Ti2CuAl (P4/mmm), +1.8% shear strain between [001] and [110] | PBEsol | DOS within ~0.2 eV of EF: 0.985 states/eV per atom | ΔE vs. the undeformed cell: 1.567 meV atom⁻¹ | σ_shear: 1.857 GPa
rhombohedral Mn3Ni3Ge2 (manganese nickel germanide) (R-3m) | r2SCAN+rVV10 | DOS within ~0.2 eV of EF: 0.576 states/eV per atom | spin polarization near the Fermi level: -1.65 % | highest spin magnetic moment among all atomic sites: 2.979 μ_B
hexagonal ordered Al3Si0.5Ge0.5 (P-6m2), +3% uniaxial strain along [1-100] | PBE (remark: doubtful: the k-mesh, or the interpolation on it, may be too coarse) | DOS within ~0.2 eV of EF: 0.445 states/eV per atom
hexagonal V4ZnPbC2 (vanadium zinc lead carbide) (P-6m2) | PBEsol | DOS within ~0.2 eV of EF: 0.765 states/eV per atom
monoclinic Ca2HfRuO6 (calcium hafnium ruthenium oxide) (C2/m) | PBE | DOS within ~0.2 eV of EF: 0.321 states/eV per atom | spin polarization near the Fermi level: -99.86 % | highest spin magnetic moment among all atomic sites: 1.411 μ_B
trigonal ordered W0.5Mo0.5N (P-3m1), +2% biaxial strain in the (11-20) plane | PBEsol | DOS within ~0.2 eV of EF: 0.467 states/eV per atom | avg. Fermi velocity vF: 7.064 10⁵ m/s | ΔE vs. the undeformed cell: 18.32 meV atom⁻¹ | mean in-plane stress σ∥ (positive = tensile): 15.13 GPa
Cs2AuInBr6 (Fm-3m), at 1.5 GPa | PBEsol | DOS within ~0.2 eV of EF: 0.155 states/eV per atom
monoclinic PdPt3GeSi3 (Pm), -0.5% biaxial strain in the (100) plane | TPSS | DOS within ~0.2 eV of EF: 0.250 states/eV per atom
body-centered cubic platinum | PBEsol | DOS within ~0.2 eV of EF: 0.998 states/eV per atom | avg. Fermi velocity vF: 6.647 10⁵ m/s
α-Sn (Fd-3m), at 2 GPa | PBEsol+SOC | DOS within ~0.2 eV of EF: 0.066 states/eV per atom
hexagonal Co3Ti3Ge2Si (P-6), +1.5% biaxial strain in the (10-10) plane | PBEsol | DOS within ~0.2 eV of EF: 0.755 states/eV per atom | ΔE vs. the undeformed cell: 5.126 meV atom⁻¹ | mean in-plane stress σ∥ (positive = tensile): 4.728 GPa
Nd2CuO4-type PdLa2O4 | r²SCAN (remark: doubtful) | DOS within ~0.2 eV of EF: 0.264 states/eV per atom
hexagonal AgSnN (silver tin nitride) (P63mc) | PBEsol | DOS within ~0.2 eV of EF: 0.048 states/eV per atom
tetragonal Zr4CBi4 (I4/mmm) | SCAN | DOS within ~0.2 eV of EF: 0.816 states/eV per atom
cubic MnCrGa2 intermetallic (Fm-3m) | LDA | DOS within ~0.2 eV of EF: 0.737 states/eV per atom | avg. Fermi velocity vF: 3.199 10⁵ m/s | spin polarization near the Fermi level: -53.37 % | highest spin magnetic moment among all atomic sites: 2.000 μ_B
TiPt2IrSi4 (Pm) | r2SCAN+rVV10 (remark: doubtful) | DOS within ~0.2 eV of EF: 0.272 states/eV per atom